Simulation summary

r2SCAN gives Ta4GeSi (space group P4/mcc) an interband imaginary permittivity ε″ at 3 eV of 18 and an interband imaginary permittivity ε″ at 5 eV of 11.